[r²SCAN+rVV10] Ba2 N1 P1 Zn1 (#11) (remark: without LO-TO splitting): highest phonon wavenumber at q = 0 (without LO–TO splitting) = 542 cm⁻¹
[DFT-r2SCAN] Mg1 N2 Ti1 (#62) (remark: without LO-TO splitting): highest phonon wavenumber at q = 0 (without LO–TO splitting) = 756 cm⁻¹
[r²SCAN+U+rVV10] Cs2NaVCl6 (Fm-3m) (remark: without LO-TO splitting): highest phonon wavenumber at q = 0 (without LO–TO splitting) = 304 cm⁻¹
[DFT-r2SCAN] Ag8 F6 S1 (#148) (remark: without LO-TO splitting): highest phonon wavenumber at q = 0 (without LO–TO splitting) = 353 cm⁻¹